Calculated properties

thermal atomic layer deposition of iridium on the Ir(111) surface from Ir(EtCp)(cod) followed by (CH3)2NNH2, doses: 10 Pa for 2 s then 100 Pa for 10 s, with 5 s purges, cod: 1,5-cyclooctadiene; a mean-field microkinetic model on RPBE//rev-vdW-DF2 (worse than guessing on published processes) (remark: this model missed its lab check; the model has no sink for the precursor's carbon, so any that stays limits growth; no growth of Ir; that may be false, as this functional puts deposition too far uphill); net Ir growth per cycle (300 °C) 0.00 atoms/nm²; net Ir growth per cycle (400 °C) 0.00 atoms/nm²